{"formula": "PdCoNi6 intermetallic", "sg": "Pmm2, no. 25", "xc": "TPSS", "N(E) within ~0.2 eV of E_F [states/eV per atom]": 1.552, "spin polarisation of the electronic states near the Fermi level [%]": -78.57, "largest on-site spin moment [Bohr magnetons]": 1.847}
{"formula": "DyCuOSe", "sg": "P4/nmm, no. 129", "case": "-1.5% biaxial strain in the (100) plane", "xc": "MACE-MPA-0 (machine-learned potential)", "elastic strain energy [meV per atom]": 3.410, "mean biaxial stress (tension positive) [GPa]": -2.228}